Computed values

| Formula | Symmetry | Method | Electron effective mass [electron masses] |
|---|---|---|---|
| tetragonal Li₃PO₄ (lithium phosphate) | #121 | r²SCAN+D3(BJ) | 0.61 |
| rhombohedral Ca₄N₂HI | #166 | DFT (r2SCAN) | 0.77 |
| TaRuP | F-43m | DFT (r2SCAN) | 0.30 |
| triclinic HgAu₂Cl₃I | #1 | DFT (r2SCAN) | 1.07 |